When a surface Zr atom (bonded to 6 O, and to O of the adsorbate; 1.6 Å below the adsorbate-free surface's top heavy atom) beside reacted BuPO3H2 (split into C4H10O3P (on Zr) and H (on O)) on surface-hydroxylated m-ZrO2(-111) (4.5 OH_br/nm²) (θ = 0.75 nm⁻²) is calculated with PBEsol ΔSCF on r2SCAN+rVV10 geometries (remark: its lab check passed, but had no case like this; its calibration, in a metal, may not carry over; other products may be lower; less sure for a transition metal in a compound), the EB(Zr 3d5/2) (adsorbate-free surface E_vac = 0, calibrated to one experimental line) is 185.57 eV.